Simulation summary

formula & symmetry & method & result \\
\hline
Rh$_2$LaSi$_2$ & No. 139 & r2SCAN & density 7.55 g/cm³; energy above competing phases -61 meV/atom; cohesive energy 5.96 eV/atom; states at Fermi level 0.50 per eV per atom \\
Cu$_4$TiSc & No. 129 & PBE & calculated band gap 0.00 eV \\
Pt$_2$Cs & No. 191 & PBE & largest atomic moment 0.36 μB; magnetisation 0.10 T; size of the spin polarisation at Fermi level 51 %; lead of parallel spins over the best other order 0.0 meV per magnetic atom \\
ATO-structured SiO$_2$ (number of CF$_2$ bridges = 0) & - & PBE-D4 & stiffness under even strain 20.8 GPa; static permittivity 3.66; binding of H2O 28.9 kJ/mol \\